Al impurity at the hcp Ru (10-13)[1-210] symmetric tilt GB (substituting for Ru, 1.5 solute atoms per nm²) was studied in DFT-r2SCAN, where its minimum Al–Ru separation equals 2.51 Å, its Bader charge on the aluminum solute equals 1.99 e and its solute-induced expansion normal to the boundary (relative to the clean boundary) equals 0.00 Å.